NbV2S3 (R32) was studied in DFT-PBEsol, where its longitudinal wave velocity of the polycrystalline aggregate equals 7.663 km/s, its speed of sound (shear waves, polycrystal) equals 4.482 km/s and its Debye temperature derived from elastic moduli equals 619.0 K.
Zr4C3P (Pm-3m) was studied in DFT (LDA), where its longitudinal wave velocity of the polycrystalline aggregate equals 7.944 km/s, its speed of sound (shear waves, polycrystal) equals 4.760 km/s and its Debye temperature derived from elastic moduli equals 653.1 K.
Within PET-OMAD-S (machine-learned potential), Mg3Ca (Pm-3m) is found to have a longitudinal wave velocity of the polycrystalline aggregate of 5.384 km/s, a speed of sound (shear waves, polycrystal) of 3.062 km/s and a Debye temperature derived from elastic moduli of 340.3 K.
ordered Zr0.5Ti0.5CoSi (Imma) was studied in DFT-HSE06, where its longitudinal wave velocity of the polycrystalline aggregate equals 7.175 km/s, its speed of sound (shear waves, polycrystal) equals 4.078 km/s and its Debye temperature derived from elastic moduli equals 561.3 K.
Within MACE-MPA-0 (machine-learned potential), Y2Rh6BC (Fm-3m) is found to have a longitudinal wave velocity of the polycrystalline aggregate of 5.501 km/s, a speed of sound (shear waves, polycrystal) of 2.855 km/s and a Debye temperature derived from elastic moduli of 388.4 K.
Within DFT-PBEsol, Y6Pt3AlGa2 (C2) is found to have a longitudinal wave velocity of the polycrystalline aggregate of 3.965 km/s, a speed of sound (shear waves, polycrystal) of 1.912 km/s and a Debye temperature derived from elastic moduli of 227.5 K.
Within DFT (LDA), CdSn3Se4 (Pm-3m) is found to have a longitudinal wave velocity of the polycrystalline aggregate of 3.919 km/s, a speed of sound (shear waves, polycrystal) of 2.079 km/s and a Debye temperature derived from elastic moduli of 238.4 K.
Within PET-OMAD-S (machine-learned potential), Mg6GeO8 (Fm-3m) is found to have a longitudinal wave velocity of the polycrystalline aggregate of 8.523 km/s, a speed of sound (shear waves, polycrystal) of 5.180 km/s and a Debye temperature derived from elastic moduli of 792.7 K.